Nb2CN in C2/m, (100) surface, 20.0 Å film
functional: r2SCAN+rVV10
E_vac − EF: 3.5 eV

orthorhombic Ga2InN3 in No. 36, (100) slab, 5.0 Å film
functional: PBEsol
specific surface energy: 1.8 J m⁻²

HfGeO4 in I41/a, Nb substituting for Hf, 1 in 4
functional: PBE
total spin magnetic moment of the cell: 0.999 Bohr magnetons

orthorhombic RuC2 in No. 59, neutral ruthenium vacancy (VRu), 24-atom cell
functional: r2SCAN
N(E) within ~0.4 eV of EF: 0.508 states/eV per atom

scheelite-type SrMoO4 in I41/a, neutral O interstitial, 24-atom cell, from the pure elements
functional: LAK
remark: doubtful: it includes the strain energy of another functional's geometry
defect formation enthalpy ΔHf: 1.4 eV

Na2Li2Ba3SrH12 in P-4m2, Hg substituting for Li, 1 in 4
functional: PBE+D3(BJ)
remark: doubtful
total spin magnetic moment of the cell: 0.267 Bohr magnetons
maximum spin magnetic moment on a single atom: 0.006 Bohr magnetons

trigonal ZrHf2S5Se in No. 156, iodine-for-selenium substitution (ISe), 1 in 4
functional: LDA
remark: doubtful: it includes the strain energy of another functional's geometry
substitution energy: 0.0 eV

cubic Ni4Lu3YSb4 in No. 215
functional: r2SCAN
atomic volume: 20 Å^3/atom

MoPt2-type Pt2V in No. 71, (010) slab, 3.8 Å film
functional: MEAM (force field)
specific surface energy: 3.1 J m⁻²

TaZrHfSe6, free-standing 2D crystal
functional: PW91
N(E) within ~0.4 eV of EF: 0.324 states/eV per atom

trigonal CuIrRb2Cs2C4 in No. 156
functional: PBEsol
atomic volume: 27 Å^3/atom

monoclinic MoTaS4 in No. 6
functional: MACE-MPA-0 (machine-learned potential)
remark: doubtful: it includes the strain energy of another functional's geometry
formation energy: -0.9 eV/atom